First-principles data

With HSE06, we obtain for Al₂Ga₂NP₃ in P3m1 (uniaxial [0001] strain of +1.5%) a volume of 17.9 Å³/atom.
Calculations on WAu3Ni in C2/c with EAM (force field) yield a volume of 16.1 Å³/atom.
With PBEsol, we obtain for NbMoSi2C4 in P3m1 (P3m1 order with 40% unlike pairs) a volume of 11.8 Å³/atom.
Calculations on AuSb₃O₆ in P2/m with PBEsol yield a volume of 14.8 Å³/atom.